crystal, case, theory, remark, ΔE_ads for the molecularly adsorbed state (negative = stable) [eV]
pristine W(110), "tetrakis(dimethylamido)hafnium adsorbed on a full inhibitor layer of CF3COOH (bound by CF3COOH → C2OF3* + O* + ½ H2; 3.4 per nm²), 1.48 nm² cell", r2SCAN+rVV10, "not checked against measurements; the adsorbed precursor is ionized, so this holds only at about one per cell", -1.31
pristine Ru(0001), "(cyclopentadienyl)tris(dimethylamido)hafnium adsorbed on a full inhibitor layer of aniline (bound by aniline → C6H6N* + ½ H2; 1.9 per nm²), 1.57 nm² cell", optB88-vdW//r2SCAN+rVV10, not checked against measurements, -1.23
a-SiO2 with an OH site density of 4.1 sites/nm², "trimethylaluminium adsorbed on a full inhibitor layer of (dimethylamino)trimethylsilane (bound by SiMe3(NMe2) + H* → SiC3H9* + C2H7N; 2.8 per nm²), less one molecule per cell,, 1.45 nm² cell", r2SCAN+rVV10, not checked against measurements; one patch of a glass that a learned potential made; the slab has a lower form, -0.96
amorphous Si3N4 with 4.3 NH2 and 4.3 NH per nm², "tetrakis(dimethylamido)hafnium adsorbed on a full inhibitor layer of 2,2,6,6-tetramethyl-3,5-heptanedione (enol) (bound by Hthd + NH2* → C11H19O2* + NH3; 1.7 per nm²), 1.16 nm² cell", rev-vdW-DF2//r2SCAN+rVV10, not checked against measurements; one patch of a glass that a learned potential made; the slab has a lower form, -0.59
pristine Cu(111), "bis(dimethylamino)dimethylsilane adsorbed, 0.88 nm² cell", rev-vdW-DF2//r2SCAN+rVV10, this method missed its lab check on desorption, -0.77
"hydroxylated monoclinic ZrO2(-111), with 4.5 bridging OH per nm², carrying the product of O-H* + RuCp2 → O-Ru(C5H5)* + CpH", "H2 adsorbed, 1.33 nm² cell", optB88-vdW//r2SCAN+rVV10, not checked against measurements; the precursor's own reaction is doubtful, -0.07
amorphous HfO2 with 6.7 OH per nm², "methoxo(methyl)bis(methylcyclopentadienyl)hafnium adsorbed on a full inhibitor layer of (dimethylamino)trimethylsilane (bound by SiMe3(NMe2) + H* → SiC3H9* + C2H7N; 2.5 per nm²), 1.19 nm² cell", rev-vdW-DF2//r2SCAN+rVV10, not checked against measurements; includes a rearrangement of the surface; one patch of a glass that a learned potential made, -0.67
bare Mo(110), "tricarbonyl(trimethylenemethane)ruthenium adsorbed on a full inhibitor layer of (dimethylamino)trimethylsilane (bound by SiMe3(NMe2) → SiC5H14N* + ½ H2; 2.0 per nm²), less one molecule per cell,, 1.54 nm² cell", rev-vdW-DF2//r2SCAN+rVV10, not checked against measurements; the adsorbed molecule has taken so much charge that it has all but reacted, -5.05
bare TiN(100) slab, "tetrakis(dimethylamido)zirconium adsorbed on a full inhibitor layer of aniline (bound by aniline → C6H6N* + ½ H2; 4.5 per nm²), less one molecule per cell,, 1.78 nm² cell", optB88-vdW//r2SCAN+rVV10, not checked against measurements, -0.99
a-Al2O3 with an OH site density of 7.2 sites/nm², "tetrakis(dimethylamido)molybdenum adsorbed on a full inhibitor layer of bis(dimethylamino)dimethylsilane (bound by SiMe2(NMe2)2 + H* → SiC4H12N* + C2H7N; 1.8 per nm²), less one molecule per cell,, 1.11 nm² cell", HSE06-D3(BJ)//r2SCAN+rVV10, not checked against measurements; includes a rearrangement of the surface; its electronic state is in doubt; one patch of a glass that a learned potential made; the slab has a lower form, -1.40